First-principles data

Formula & Case & Theory & Remark & Quadrupole coupling C_Q of ¹¹⁵In [MHz] \\
\hline
glassy InGaZnO$_{4}$ & In atom (bonded to 6 O at 2.17 to 2.36 Å), quenched structure 1, no defects & r2SCAN with semicore states & such values missed their lab check, which had only other elements; a learned potential made the glass; the sign means little, as η is near 1 & 122 \\